ZnCd₃Se₂Te₂ in #156; PBEsol; G_VRH: 16.32 GPa; E_VRH: 43.96 GPa; elastic tensor component C11: 70.35 GPa; elastic tensor component C12: 38.73 GPa; elastic tensor component C13: 32.50 GPa
PtRh₃La₂ in #166; MACE-MPA-0 (machine-learned potential); G_VRH: 36.45 GPa; E_VRH: 100.2 GPa; elastic tensor component C11: 195.9 GPa; elastic tensor component C12: 113.1 GPa; elastic tensor component C13: 100.7 GPa; elastic tensor component C33: 186.9 GPa
In₂Sr₄CaBaO₂ in #139; MACE-MPA-0 (machine-learned potential); G_VRH: 23.87 GPa; E_VRH: 59.56 GPa; highest zone-center phonon frequency of the computed cell: 252.6 cm-1; Poisson's ratio (Voigt–Reuss–Hill average): 0.248; longitudinal acoustic velocity (polycrystalline average): 3.946 km/s; S-wave velocity of the polycrystalline material: 2.286 km/s
Mn2Pb3Se2Te3 in R3m; SevenNet-l3i5 (machine-learned potential) (remark: not the ground state); G_VRH: 19.70 GPa; E_VRH: 50.94 GPa; elastic tensor component C11: 59.97 GPa; elastic tensor component C12: 26.47 GPa; elastic tensor component C13: 32.19 GPa; elastic tensor component C33: 70.46 GPa
PtSr₂O₄ in #65; SevenNet-l3i5 (machine-learned potential); G_VRH: 41.69 GPa; E_VRH: 107.3 GPa; Poisson's ratio (Voigt–Reuss–Hill average): 0.287; longitudinal acoustic velocity (polycrystalline average): 4.835 km/s; S-wave velocity of the polycrystalline material: 2.643 km/s; Debye temperature (elastic): 339.5 K
AuAg₃V in #63; SevenNet-0 (machine-learned potential) (remark: not the ground state); G_VRH: 29.27 GPa; E_VRH: 81.16 GPa; highest zone-center phonon frequency of the computed cell: 200.8 cm-1; enthalpy of mixing ΔH_mix from the I4/mmm end members VAu₄ and VAg₄: 22.30 meV/atom; Poisson's ratio (Voigt–Reuss–Hill average): 0.386; longitudinal acoustic velocity (polycrystalline average): 3.767 km/s
Pb₃CdS₄ in #221; MACE-MPA-0 (machine-learned potential); G_VRH: 24.37 GPa; E_VRH: 62.99 GPa; highest zone-center phonon frequency of the computed cell: 135.0 cm-1; Poisson's ratio (Voigt–Reuss–Hill average): 0.293; longitudinal acoustic velocity (polycrystalline average): 3.461 km/s; S-wave velocity of the polycrystalline material: 1.874 km/s
BeCaPH in #156; PET-OMAD-S (machine-learned potential); G_VRH: 53.61 GPa; E_VRH: 128.1 GPa; elastic tensor component C11: 166.3 GPa; elastic tensor component C12: 45.48 GPa; elastic tensor component C13: 31.56 GPa; elastic tensor component C33: 101.9 GPa